In2PAs in No. 115, under uniaxial strain of +1% in the [001] direction / DFT (LDA) / energy relative to the unstrained cell: 0.436 meV/atom / uniaxial stress, positive in tension: 0.541 GPa
AgAlSSe in R3m, -3% biaxial strain in the (0001) plane / revPBE+D3(BJ) / energy relative to the unstrained cell: 7.512 meV/atom / mean in-plane stress, positive in tension: -1.794 GPa
RbLaF4 in No. 166, biaxial ε∥ = +0.8%, (0001) plane / DFT (LDA) / energy relative to the unstrained cell: 0.496 meV/atom / mean in-plane stress, positive in tension: 0.972 GPa
Sn3GeSi2N8 in Pm, -1.2% biaxial strain in the (001) plane / MACE-MPA-0 (machine-learned potential) / energy relative to the unstrained cell: 2.446 meV/atom / mean in-plane stress, positive in tension: -2.332 GPa
SnSi3CGe3 in No. 8, under uniaxial strain of -1.2% in the [001] direction / GFN1-xTB (tight binding) / energy relative to the unstrained cell: 0.924 meV/atom / uniaxial stress, positive in tension: -1.169 GPa
GeSe, isolated sheet, isotropic in-plane strain of +1.5% / DFT-PBE / energy relative to the unstrained cell: 2.913 meV/atom / mean in-plane stress, positive in tension: 0.669 N/m
WMoS4, isolated sheet, uniaxial ΔL/L0 = -1.5% along the in-plane direction orthogonal to a shortest lattice vector / DFT-PBE / energy relative to the unstrained cell: 2.752 meV/atom / uniaxial stress, positive in tension: -2.009 N/m
Hf3Zr2N5 in C2/m, -0.8% uniaxial strain along [001] / optB88-vdW (remark: doubtful: it includes the strain energy of another functional's geometry) / energy relative to the unstrained cell: 1.954 meV/atom